rVV10 gives Si(As) in orthorhombic AsOF (Pna21) (1 in every 8 substituted) a total spin magnetic moment of the cell of 1 μ_B and a largest on-site spin moment of 0.146 μ_B.
DFT (r2SCAN) gives Cu(S) (site 2 of 3) in monoclinic V5S8 (C2/m) (1 in every 16 substituted) a total spin magnetic moment of the cell of 19 μ_B and a largest on-site spin moment of 2.000 μ_B.
DFT (PBEsol) gives neutral V(Zn) in rhombohedral AlIn3Zn2O8 (R-3m) (periodic cell with 28 atoms) a total spin magnetic moment of the cell of 2 μ_B and a largest on-site spin moment of 0.458 μ_B.
DFT (r2SCAN) gives neutral Th(i) in monoclinic ThCaRb2Se4 (P2/m) (periodic cell with 32 atoms) (remark: doubtful: the moment doesn't fit the electron count, so bands are partly filled on this k-mesh) a total spin magnetic moment of the cell of 1.891 μ_B and a largest on-site spin moment of 0.247 μ_B.
DFT (r2SCAN) gives neutral V(N) (site 4 of 5) in monoclinic Al5GaN5P (Cm) (periodic cell with 36 atoms) a total spin magnetic moment of the cell of 0.999 μ_B and a largest on-site spin moment of 0.059 μ_B.
r2SCAN+rVV10 gives neutral V(Hf) in monoclinic HfGe3O8 (P2/m) (periodic cell with 48 atoms) (remark: doubtful: the moment doesn't fit the electron count, so bands are partly filled on this k-mesh) a total spin magnetic moment of the cell of 3.889 μ_B and a largest on-site spin moment of 0.764 μ_B.
PBEsol+SOC predicts that a neutral Ru vacancy in RuFeTe4 (P2/m) (24-atom cell) (remark: doubtful: the moment doesn't fit the electron count, so bands are partly filled on this k-mesh) has a total spin magnetic moment of the cell of 1.377 μ_B, a largest on-site spin moment of 0.376 μ_B and a maximum absolute local orbital moment of 0.031 μ_B.
hybrid DFT (HSE06) predicts that Ta(U) in cubic Cu4AgU (F-43m) (1 in every 4 substituted) (remark: not the ground state) has a total spin magnetic moment of the cell of 6.614 μ_B and a largest on-site spin moment of 1.987 μ_B.
AM05 predicts that neutral V(Sc) (6-fold site) in monoclinic Al3Sc3N2O6 (C2/m) (periodic cell with 28 atoms) (remark: doubtful: the moment doesn't fit the electron count, so bands are partly filled on this k-mesh) has a total spin magnetic moment of the cell of 1.854 μ_B and a largest on-site spin moment of 0.547 μ_B.
r2SCAN+D3(BJ) gives N(O) in monoclinic CaOF (C2/m) (dopant: N, 25%) a total spin magnetic moment of the cell of 1 μ_B and a largest on-site spin moment of 0.392 μ_B.
DFT (r2SCAN) gives N(O) in rhombohedral GaLuB2O6 (R-3) (dopant: N, 16.7%) a total spin magnetic moment of the cell of 1 μ_B and a largest on-site spin moment of 0.505 μ_B.
DFT (r2SCAN) predicts that Mn substituting for Cu in Cu2ZnSnS4 (I-42m) (25% Mn) (remark: doubtful: the moment doesn't fit the electron count, so bands are partly filled on this k-mesh) has a total spin magnetic moment of the cell of 4.404 μ_B and a largest on-site spin moment of 4.260 μ_B.
DFT (PBEsol) gives V substituting for Mo in InMoO4F (C2/m) (1 in 4) a total spin magnetic moment of the cell of 1 μ_B and a largest on-site spin moment of 0.275 μ_B.
DFT (LDA) gives Ga(C) in monoclinic CSiO4 (P21) (1 in every 4 substituted) a total spin magnetic moment of the cell of 1 μ_B and a largest on-site spin moment of 0.287 μ_B.
r2SCAN+rVV10 gives Pb(Li) (site 1 of 2) in monoclinic SnZnLi2Se4 (Pc) (1 in every 8 substituted) a total spin magnetic moment of the cell of 1 μ_B and a largest on-site spin moment of 0.166 μ_B.
DFT (r2SCAN) predicts that neutral V(Na) (site 2 of 2) in monoclinic SnNiNa2O4 (P2/m) (periodic cell with 32 atoms) has a total spin magnetic moment of the cell of 7 μ_B and a largest on-site spin moment of 1.613 μ_B.
DFT (r2SCAN) gives Ir(Ru) in half-Heusler RuVSb (1 in every 8 substituted) (remark: doubtful: the moment doesn't fit the electron count, so bands are partly filled on this k-mesh) a total spin magnetic moment of the cell of 0.778 μ_B and a largest on-site spin moment of 0.182 μ_B.
DFT (PBEsol) gives S(Cl) in monoclinic HfCs2F4Cl2 (C2/m) (1 in every 8 substituted) a total spin magnetic moment of the cell of 1 μ_B and a largest on-site spin moment of 0.689 μ_B.
hybrid DFT (HSE06) predicts that Sn substituting for Sb (4-fold site) in Ba3Mg2Cu2Sb4 (P-3m1) (1 in 16) (remark: doubtful) has a total spin magnetic moment of the cell of 0.000 μ_B and a largest on-site spin moment of 0.000 μ_B.
HLE16 predicts that Rh substituting for Zn in ZnMoO4 (P2/c) (1 in 4) has a total spin magnetic moment of the cell of 1.001 μ_B and a largest on-site spin moment of 0.419 μ_B.
MN15-L predicts that a substitutional vanadium impurity at the Si site in 2H-SiC (1 in every 18 substituted) has a total spin magnetic moment of the cell of 1 μ_B and a largest on-site spin moment of 1.100 μ_B.
r2SCAN+rVV10 predicts that Ru(Hf) in CdI2-type HfSe2 (dopant: Ru, 25%) has a total spin magnetic moment of the cell of 1.916 μ_B and a largest on-site spin moment of 1.150 μ_B.
DFT (r2SCAN) predicts that neutral V(H) (6-fold site) in tetragonal MgCs2H4 (I4/mmm) (periodic cell with 63 atoms) has a total spin magnetic moment of the cell of 1 μ_B and a largest on-site spin moment of 0.023 μ_B.
DFT (r2SCAN) predicts that a neutral Ge vacancy (site 1 of 3) in Ge3Si (P21/m) (under +2% of biaxial strain in the (001) plane ({10-10} on the underlying hexagonal axes), 32-atom cell) (remark: doubtful) has a total spin magnetic moment of the cell of 0.497 μ_B and a largest on-site spin moment of 0.171 μ_B.
PBEsol+D3 gives Se(Cl) in tetragonal ZnAg2Cl4 (I-4) (dopant: Se, 12.5%) a total spin magnetic moment of the cell of 1 μ_B.
SCAN+rVV10 gives N(O) (1-fold site) in triclinic Sn3PO4F3 (P1) (1 in every 12 substituted) a total spin magnetic moment of the cell of 1 μ_B and a largest on-site spin moment of 0.351 μ_B.
DFT (r2SCAN) gives Lu(Ta) in rhombohedral TaBiBa2O6 (R-3) (1 in every 4 substituted) (remark: doubtful) a total spin magnetic moment of the cell of 1.977 μ_B.
DFT (r2SCAN) gives Au substituting for In in CuAu-ordered CuInS2 (P-4m2) (1 in 8) (remark: doubtful: the moment doesn't fit the electron count, so bands are partly filled on this k-mesh) a total spin magnetic moment of the cell of 0.842 μ_B and a largest on-site spin moment of 0.091 μ_B.
DFT (PBEsol) predicts that Fe substituting for Si in SiWO5 (C2/c) (1 in 4) has a total spin magnetic moment of the cell of 4 μ_B and a largest on-site spin moment of 2.708 μ_B.
DFT (r2SCAN) gives Ru(Ge) in orthorhombic perovskite ZnGeO3 (1 in every 8 substituted) a total spin magnetic moment of the cell of 2 μ_B.
TASK predicts that P(O) (site 2 of 2) in monoclinic ZnNaSO4F (C2/c) (1 in every 16 substituted) has a total spin magnetic moment of the cell of 1 μ_B and a largest on-site spin moment of 0.422 μ_B.
DFT (r2SCAN) predicts that Au(Pb) in orthorhombic ZrPbO3 (Imma) (1 in every 8 substituted) (remark: doubtful: the moment doesn't fit the electron count, so bands are partly filled on this k-mesh) has a total spin magnetic moment of the cell of 0.850 μ_B and a largest on-site spin moment of 0.221 μ_B.